{"formula": "K4BaBr6", "sg": "Cmcm", "xc": "r²SCAN+rVV10 shifted to the HSE06 gap", "onset of direct absorption at 1 per μm [eV]": 5.61, "theoretical onset above band gap [eV]": 0.10, "onset of direct absorption at 10 per μm [eV]": 6.21, "direct absorption at 589 nm [per μm]": 0.00, "efficiency of an ideal solar cell 0.5 μm thick by direct absorption [%]": 0.0}